amorphous InGaZnO4 (cooled at 270 K/ps), Zn atom (bonded to 3 O; 3.46 Å from the defect) at interstitial H (charge -1; as H on metal; nearest metals In at 1.7 Å, Zn at 3.0 Å, Ga at 3.2 Å, Zn at 3.4 Å and Zn at 3.5 Å) by HSE06 on r²SCAN geometries (remark: such values missed their lab check; a learned potential made the glass; usually not the lowest form at this charge) → ⁶⁷Zn NQCC (C_Q) 56.3 MHz